(001)-oriented MnGaGe surface (P4/nmm), 5.9 Å thin film by GGA-PBE -> net magnetization 0.79 Bohr magnetons per atom
(001)-oriented CoFe surface (P2/c), 5.7 Å thin film by GGA-PBEsol -> net magnetization 2.24 Bohr magnetons per atom
(001)-oriented FeB-type MnB surface (Pnma), 6.1 Å thin film by LDA -> net magnetization 0.68 Bohr magnetons per atom
(10-10)-oriented CoPd surface (R-3m), 6.1 Å thin film by GGA-PBEsol -> net magnetization 1.13 Bohr magnetons per atom